DFT results

At the r2SCAN+rVV10 level, 4-atom Mn cluster on CH₃-covered Si(111) with full coverage of one CH₃ on each top-layer Si atom (minimum-energy configuration found, non-reacted with the surface) (remark: this method missed its lab check; rests on an intact structure that is metastable against reacting with the surface) shows an Eb/n relative to isolated gas-phase atoms (positive = bound) of 1.17 eV.

At the rev-vdW-DF2 level, Nb_2 cluster adsorbed on a freestanding MoS₂ monolayer with a top-side S vacancy concentration of 1/16 (minimum-energy configuration found, non-reacted with the surface) (remark: the same calculation in r2SCAN+rVV10 missed its lab check; rests on an intact structure that is metastable against reacting with the surface; the program warned about an electronic state; the flat form isn't level) shows an Eb/n relative to isolated gas-phase atoms (positive = bound) of 5.61 eV.